First-principles data

r2SCAN+rVV10 run on LiF (100) grown on tetragonal BaTiO₃ (110), fit 2 finished: W_sep = 0.483 J/m², d_min (film–substrate) = 1.96 Å, interfacial dipole energy = -0.145 eV
r2SCAN+rVV10 run on NaBr (100) grown on FeGa₃ (001) finished: W_sep = 0.343 J/m², d_min (film–substrate) = 2.77 Å, interfacial dipole energy = -0.761 eV
r2SCAN+rVV10 run on Pnma MoO3(100) on F-43m GaAs(110) finished: W_sep = 0.411 J/m², d_min (film–substrate) = 2.01 Å, interfacial dipole energy = 1.23 eV
r2SCAN+rVV10 run on La-terminated La₂SiO₅ (010)–Rh (001) interface (remark: this method failed a lab check: a work of adhesion's change between two substrates) finished: W_sep = 1.28 J/m², work of adhesion (capped at twice the metal surface energy) = 1.28 J/m², equilibrium wetting angle θ_eq = 126 °
r2SCAN+rVV10 run on ZrN (100) grown on HfH₂ (112) finished: W_sep = 2.59 J/m², d_min (film–substrate) = 2.17 Å, work function of ZrN minus that of HfH₂ = -1.24 eV
r2SCAN+rVV10 run on Fm-3m NaBr(100) on R3m BaTiO3(11-20) finished: W_sep = 0.409 J/m², d_min (film–substrate) = 2.28 Å, interfacial dipole energy = -0.460 eV
r2SCAN+rVV10 run on SrF₂ (110) grown on ZnGa₂O₄ (110) finished: W_sep = 0.910 J/m², d_min (film–substrate) = 1.99 Å, interfacial dipole energy = -1.65 eV
r2SCAN+rVV10 run on P63/mmc BN(0001) on Immm CsO(010), fit 2 finished: W_sep = 0.353 J/m², d_min (film–substrate) = 2.89 Å, interfacial dipole energy = 0.373 eV
r2SCAN+rVV10 run on LaOCl (001) grown on Ge (110), fit 2 finished: W_sep = 0.190 J/m², d_min (film–substrate) = 3.09 Å, interfacial dipole energy = 0.0352 eV
r2SCAN+rVV10 run on NaCl (100) grown on Cu₂CdSnS₄ (001) finished: W_sep = 0.362 J/m², d_min (film–substrate) = 2.79 Å, interfacial dipole energy = -0.666 eV
r2SCAN+rVV10 run on CaS (100) grown on BeS (110) finished: W_sep = 0.286 J/m², d_min (film–substrate) = 2.18 Å, interfacial dipole energy = -0.757 eV
r2SCAN+rVV10 run on Ti (0001) grown on CuAlSe₂ (103) (remark: this method failed a lab check: work of separation) finished: W_sep = 2.71 J/m²
r2SCAN+rVV10 run on I4/mmm Pt2Si(112) on F-43m BeS(110) (remark: this method failed a lab check: work of separation) finished: W_sep = 0.811 J/m²
r2SCAN+rVV10 run on Im-3m Nb(100) on Fm-3m ZrN(100) finished: W_sep = 4.57 J/m², d_min (film–substrate) = 2.19 Å, work function of Nb minus that of ZrN = 1.63 eV
r2SCAN+rVV10 run on AlAs (100) grown on CaS (100), fit 2 finished: W_sep = 0.664 J/m², d_min (film–substrate) = 2.28 Å, interfacial dipole energy = 2.01 eV
r2SCAN+rVV10 run on AlF₃ (11−20)–Bi (0001) interface (remark: this method failed a lab check: a work of adhesion's change between two substrates) finished: W_sep = 0.230 J/m², work of adhesion (capped at twice the metal surface energy) = 0.229 J/m², equilibrium wetting angle θ_eq = 105 °
r2SCAN+rVV10 run on SnS₂ (0001) grown on GaS (0001) finished: W_sep = 0.272 J/m², d_min (film–substrate) = 3.72 Å, interfacial dipole energy = 0.0125 eV
r2SCAN+rVV10 run on NaCl (110) grown on BaSrTi₂O₆ (100) [perovskite (110)], fit 2 finished: W_sep = 0.549 J/m², d_min (film–substrate) = 2.17 Å, interfacial dipole energy = -1.15 eV
r2SCAN+rVV10 run on MgO (100) grown on FeSe₂ (101) finished: W_sep = 0.440 J/m², d_min (film–substrate) = 2.98 Å, interfacial dipole energy = -0.193 eV
r2SCAN+rVV10 run on Zr₂InN (0001) grown on CaO₂H₂ (0001) (remark: this method failed a lab check: work of separation) finished: W_sep = 0.656 J/m²
r2SCAN+rVV10 run on Al (111) grown on Pt₂B (0001) finished: W_sep = 3.87 J/m², d_min (film–substrate) = 2.45 Å, work function of Al minus that of Pt₂B = -1.30 eV
r2SCAN+rVV10 run on R-3m SrNiF6(11-20) on P-4m2 InGaSb2(001) [zincblende (100)] finished: W_sep = 1.54 J/m², d_min (film–substrate) = 1.85 Å, interfacial dipole energy = 3.08 eV
r2SCAN+rVV10 run on Cu₂O (111) grown on HfS₂ (0001) finished: W_sep = 0.716 J/m², d_min (film–substrate) = 2.23 Å, interfacial dipole energy = -0.390 eV
r2SCAN+rVV10 run on α-W (110) grown on rhombohedral LaAlO₃ (10-14) (remark: this method failed a lab check: work of separation) finished: W_sep = 1.85 J/m²
r2SCAN+rVV10 run on I4/mmm TiH2(101) on Pmc21 AlGaN2(100) [wurtzite (11-20)], fit 4 (remark: this method failed a lab check: work of separation) finished: W_sep = 1.62 J/m²
r2SCAN+rVV10 run on CaO (100) grown on orthorhombic BaTiO₃ (010) finished: W_sep = 0.673 J/m², d_min (film–substrate) = 2.28 Å, interfacial dipole energy = -0.536 eV
r2SCAN+rVV10 run on Hf (0001) grown on BaSnO₃ (100), fit 3 (remark: this method failed a lab check: work of separation) finished: W_sep = 1.59 J/m²
r2SCAN+rVV10 run on TmIn₃ (100) grown on AlN (10-10) (remark: this method failed a lab check: work of separation) finished: W_sep = 1.72 J/m²
r2SCAN+rVV10 run on LaPt₂ (110) grown on K₂Se (110), fit 2 (remark: this method failed a lab check: work of separation) finished: W_sep = 1.02 J/m²
r2SCAN+rVV10 run on NbRuSb (110) grown on TiNiSn (110) finished: W_sep = 4.42 J/m², d_min (film–substrate) = 2.53 Å, interfacial dipole energy = -0.107 eV
r2SCAN+rVV10 run on cubic ZnS (110) grown on hexagonal BN (0001) finished: W_sep = 0.251 J/m², d_min (film–substrate) = 3.26 Å, interfacial dipole energy = 0.154 eV
r2SCAN+rVV10 run on TiO₂ (101) [I4₁/amd] grown on CdP₂ (100), fit 2 finished: W_sep = 0.654 J/m², d_min (film–substrate) = 2.27 Å, interfacial dipole energy = 0.294 eV